First-principles data

Task: estimate the PBEsol result for perovskite SrZrO3 with 2 Sc for Zr and 1 O vacancy in 8 formula units (lowest arrangement found, stress-free, space group Pm, pseudocubic axes a ≤ b ≤ c) (remark: not checked against measurements; includes local shifts around the defects).
Answer: site-averaged Zr polar displacement δ_a 0.000 angstrom, average Zr polar off-centering along b 0.022 angstrom and mean Zr polar displacement ⟨u_c⟩ 0.017 angstrom

Q: What does r2SCAN+rVV10 give for Ba-deficient perovskite BaZrO₃ with 1 Ba-site vacancy and 2 Ba-site Gd per 8 f.u. (lowest-energy configuration found, zero stress, Pmm2, pseudocubic axes a ≤ b ≤ c) (remark: not checked against measurements; includes local shifts around the defects)?
A: The site-averaged Zr polar displacement δ_a is 0.081 angstrom, the average Zr polar off-centering along b is 0.000 angstrom and the mean Zr polar displacement ⟨u_c⟩ is 0.000 angstrom.